Formula	Space group	System	Functional	Theoretical energy gap [eV]
SnGeSe2	#26	-1.5% uniaxial strain along [100]	HSE06@PBE	1.06
RuNiSi4	R-3m	at 6 GPa	WC	0.00